Formula & Space group & Theory & Reflectivity at 450 nm [%] & Reflectivity at 550 nm [%] & Reflectivity at 633 nm [%] & Reflectivity at 650 nm [%] \\
\hline
tetragonal Li$_3$Pd$_4$Sb & I4/mmm, no. 139 & r2SCAN & 51 & 55 & 58 & 58 \\
monoclinic Pd$_7$In$_3$ & C2/m, no. 12 & r2SCAN & 56 & 62 & 66 & 66 \\